DFT results

PtCu4Al2 (C2/m) | r2SCAN | formation energy from the elements: -0.37 eV per atom
tetragonal MgHfN₂ (magnesium hafnium nitride) (I4₁/amd, tetragonal) | r2SCAN+rVV10 | formation energy from the elements: -1.74 eV per atom
ThSi2 (P6/mmm) | PBEsol | thermal pressure coefficient at 300 K (PBEsol): 3.66 MPa/K | absolute value of the mean linear thermal expansion coefficient at 300 K (PBEsol): 10.6 ppm/K
hexagonal BaInSn₄ intermetallic (P6/mmm, hexagonal) | r2SCAN | solar absorptance of a flat surface: 28 % | Q_LSP (−ε′/ε″) at 250 nm: 0.87 | reflectivity at 250 nm: 60 % | daylight transmittance at a film thickness of 10 nm: 21 %
TlCdCl3 (Pnma) | r2SCAN+rVV10 | formation energy from the elements: -1.38 eV per atom
monoclinic Na₃PO₂S₂ (Cm, monoclinic) | r2SCAN+rVV10 | mass density: 2.28 g/cm3 | cohesive energy: 4.07 eV per atom
rhombohedral ScZrB₂ (scandium zirconium boride) (R3m, rhombohedral) | r2SCAN | mass density: 4.73 g/cm3 | decomposition energy (negative if stable): 109 meV per atom | cohesive energy: 6.21 eV per atom | density of states at the Fermi energy: 0.73 per eV per atom
K3Cu3P2 (R-3m) | r2SCAN | calculated Kane energy EP of the lowest direct interband transition: 0.07 eV
tetragonal NaIrSn₄ intermetallic (I4/mcm, tetragonal) | r2SCAN | formation energy from the elements: -0.18 eV per atom
orthorhombic HgICl (Pmc2₁, orthorhombic) | r2SCAN+rVV10 | calculated electronic band gap: 1.62 eV
trigonal VCuBe₄ intermetallic (P3̄m1, trigonal) | LDA | calculated electronic band gap: 0.00 eV
delta-AlO(OH) (Pmn2₁, orthorhombic) | r2SCAN | magnetic moment per atom: 0.00 μB per atom
tetragonal Nb₂GaSb₃ (niobium gallium antimonide) (P4̄m2, tetragonal) | phonons alone in r2SCAN, at 300 K | electronic mean free path ℓ at T = 300 K: 10.9 nm
tetragonal TiNF (P4/nmm, tetragonal) | r2SCAN+D4 | mass density: 4.46 g/cm3 | decomposition energy (negative if stable): 190 meV per atom
rhombohedral YAgO₂ (yttrium silver oxide) (R3̄m, rhombohedral), temperature: 300, grain: 20 | Boltzmann equation in r2SCAN | lattice thermal conductivity (κxx + κyy + κzz)/3 at 300 K (r2SCAN, BTE): 15.69 W/m·K | lowest principal lattice thermal conductivity at 300 K from the phonon Boltzmann equation with r2SCAN force constants: 13.47 W/m·K | κph anisotropy ratio (max/min, 300 K, r2SCAN-BTE): 1.50 | mean fractional phonon linewidth at T = 300 K from r²SCAN Boltzmann transport calculations: 2.2 % | relative coherence contribution to the lattice thermal conductivity at 300 K (BTE, r2SCAN): 1 % | r2SCAN lattice thermal conductivity at 300 K for a grain size of 20 nm: 5.4 W/m·K
orthorhombic Rb₂AuSb (rubidium gold antimonide) (Cmcm, orthorhombic) | r2SCAN+rVV10 | mass density: 5.56 g/cm3 | decomposition energy (negative if stable): -36 meV per atom | cohesive energy: 2.64 eV per atom